Q: What does GGA-PBE give for the neutral point defect Al_As in ordered AlP0.8As0.2 [I-4, #82] (40-atom host supercell)?
A: The mean radial shift ⟨Δr⟩ of the defect's first neighbours (negative if inward) is 0.105 Å and the maximum displacement of a host atom from its unrelaxed position is 0.168 Å.

Q: What does GGA-PBE give for a neutral N vacancy (site 3 of 5) in Sc3AlInN5 [Cm] (30-atom cell)?
A: The mean radial shift ⟨Δr⟩ of the defect's first neighbours (negative if inward) is 0.070 Å and the maximum displacement of a host atom from its unrelaxed position is 0.292 Å.

Q: What does GGA-PBE give for a neutral Se vacancy (site 4 of 4) in MgZnSSe [P3m1] (48-atom cell)?
A: The mean radial shift ⟨Δr⟩ of the defect's first neighbours (negative if inward) is -0.128 Å and the maximum displacement of a host atom from its unrelaxed position is 0.958 Å.

Q: What does PBE+D3(BJ) give for the neutral point defect V_S (next to 2 Pd and 1 Pt) in PtPdTe2S2 [Pm, #6] (24-atom host supercell)?
A: The mean radial shift ⟨Δr⟩ of the defect's first neighbours (negative if inward) is 0.047 Å and the maximum displacement of a host atom from its unrelaxed position is 0.230 Å.